compound; symmetry; system; theory; remark; result
strontium gold gallium germanide (Sr2AuGa4Ge3); P-4m2; silver dopant on a gold site, substituted fraction x = 1/4; optPBE-vdW; -; mean density of states in a window of roughly ±0.4 eV centred on EF 0.319 states/eV per atom
rubidium chromium hydride (Rb2CrH5); P4/mmm; neutral rubidium vacancy, 32 atoms/cell; WC; not the ground state; "total spin magnetic moment of the cell 11 Bohr magnetons; maximum spin magnetic moment on a single atom 2.536 Bohr magnetons"
Sr4CuPd3; Pm; -; DFT-r2SCAN; doubtful: it includes the strain energy of another functional's geometry; ΔE_mix vs. R-3m SrCu and R-3m SrPd -40.48 meV atom⁻¹
lanthanum bismuth oxide (LaBiO4); C2/c; (001) slab, 8.3 Å thin film; r2SCAN+D3(BJ)-ATM; -; theoretical lowest direct band-gap energy E_dir 1.259 eV